Within DFT (PBEsol), PtMg2O4 in Cmmm is found to have a hole mass (harmonic mean over directions) of 1.602 m_e. Within DFT (PBEsol), TaHf5SiC3 in P3m1 is found to have a formation energy of -0.6 eV/atom. ZnMgPb2Se4 in Pm was studied in DFT (PBEsol), where its formation energy equals -0.6 eV/atom. Within DFT (r2SCAN), PtNi3Ta8 in Ibam is found to have a density of states within about 0.4 eV of the Fermi level of 0.793 states/eV per atom and an energy relative to the P422 order of -2.869 meV/atom. NiFr2H4 in I4/mmm (under 4.5 GPa) was studied in DD-RSH-CAM, where its calculated smallest direct gap equals 4.419 eV and its median energy of the optical transitions equals 11.64 eV. In4AuPdSr2 in Amm2 was studied in DFT (r2SCAN) (remark: doubtful: the k-mesh, or the interpolation on it, may be too coarse), where its lattice constant a equals 7.859 Å and its lattice constant c equals 11.20 Å. Sc6O in P-31m was studied in SevenNet-l3i5 (machine-learned potential), where its elastic constant C44 equals 40.22 GPa, its Poisson's ratio (Hill average) equals 0.363, its longitudinal speed of sound in a polycrystal equals 7.589 km/s, its transverse speed of sound in a polycrystal equals 3.523 km/s and its elastic Debye temperature equals 433.2 K. Within PET-MAD-S 1.6 (machine-learned potential), Sn2HgCdMg4Se8 in Pm (remark: without LO-TO splitting) is found to have a highest zone-center phonon frequency of 314 cm-1.